At the DD-PBE0 on HSE06 geometries level, a Ni-for-Zr substitution (NiZr) in baddeleyite (zirconia) (-1 charge state, S = 1/2, symmetry close to C1) shows a net spin on all the Ni atoms of 0.98 electrons, a net spin on all the O atoms of 0.01 electrons and a net spin on all the Zr atoms of 0.02 electrons.